pre-reaction complex of the gas-phase protolysis TaI5 + H2O2 → Ta(OOH)I4 + HI, spin singlet
functional: ωB97M-V//ωB97X-D3(BJ)
remark: not checked against measurements
enthalpy at 298 K relative to the separated reactants: -63.7 kJ/mol